| Formula | Space group | Functional | Remark | E_f [eV per atom] |
|---|---|---|---|---|
| BeZnHg4TeSe5 | Cm, No. 8 | r²SCAN+SOC | doubtful: it includes the strain energy of another functional's geometry | -0.42 |
| Al6P5As | C222 | BEEF-vdW | - | -0.62 |
| LiCuSi4P6 | Cm, No. 8 | optB86b-vdW | - | -0.26 |
| SrNi2Al3 | P6/mmm, No. 191 | MS-B86bl | - | -0.36 |
| VRuPdAu | Pmmm, No. 47 | r²SCAN | doubtful | -0.07 |
| Ba4SbSe2Br | I4/mmm, No. 139 | optB88-vdW | - | -1.94 |
| Y3AuAg2 | P-3m1, No. 164 | PET-OMAD-S (machine-learned potential) | - | -0.52 |
| Mg2Cd3S5 | Imm2, No. 44 | PBEsol | - | -0.95 |
| SrAgLiSi2 | I-4m2, No. 119 | r²SCAN+SOC | - | -0.37 |
| MoRu3Si2 | P4/mmm, No. 123 | r²SCAN | - | -0.48 |
| Hf3ScTa4Ga4 | I4mm, No. 107 | r²SCAN | - | -0.40 |
| MgIn2HfO6 | R3, No. 146 | r²SCAN | - | -2.60 |